compound  space group  system  method  remark  result
Ta3W2Pt5  P4/mmm  (001) in-plane biaxial strain of -2.25%  DFT-PBEsol  -  near-Fermi-level density of states (DOS, window half-width ≈ 0.2 eV) 0.668 states/eV per atom; energy relative to the unstrained structure 25.18 meV atom⁻¹; mean in-plane normal stress in the tension-positive convention -11.47 GPa
niobium disulfide  P-3m1  -  r2SCAN+rVV10  -  near-Fermi-level density of states (DOS, window half-width ≈ 0.2 eV) 0.595 states/eV per atom; Fermi-surface average of v_F 4.527 10⁵ m/s
Ta3W2C5  R-3m  -  DFT-r2SCAN  doubtful  near-Fermi-level density of states (DOS, window half-width ≈ 0.2 eV) 0.315 states/eV per atom
CaAg  Cmcm  -  PBE+D3(BJ)  -  near-Fermi-level density of states (DOS, window half-width ≈ 0.2 eV) 0.573 states/eV per atom
molybdenum  Im-3m  -  LDA+SOC  -  near-Fermi-level density of states (DOS, window half-width ≈ 0.2 eV) 0.633 states/eV per atom; Fermi-surface average of v_F 7.699 10⁵ m/s
Mo6RhPt  P4/mmm  -  DFT-r2SCAN  -  near-Fermi-level density of states (DOS, window half-width ≈ 0.2 eV) 0.897 states/eV per atom
zirconium monosilicide  Cmmm  at the lattice parameters of TiSi  DFT (LDA)  -  near-Fermi-level density of states (DOS, window half-width ≈ 0.2 eV) 0.328 states/eV per atom; Fermi-surface average of v_F 7.952 10⁵ m/s; G_VRH 110.9 GPa; Hill Young's modulus E_H 295.0 GPa; ν_VRH 0.330; polycrystalline longitudinal sound velocity 7.801 km s⁻¹
Co3Fe  Pm-3m  -  DFT-PBE  -  near-Fermi-level density of states (DOS, window half-width ≈ 0.2 eV) 1.007 states/eV per atom; Fermi-surface average of v_F 3.429 10⁵ m/s; spin polarization near the Fermi level -62.64 %; largest single-site spin moment (m_max) 2.552 μB